Simulation summary

With PBE0, we obtain for InGaO3 (R-3) a calculated energy gap of 3.74 eV. In experiments on InGaO3 (β-Ga2O3 type, C2/m), the band gap is 3.3 eV (approximate).

With PBE, we obtain for FeSi (P63/mmc) (from an initial WZ structure) an atomic volume of 15.8 Å³ per atom.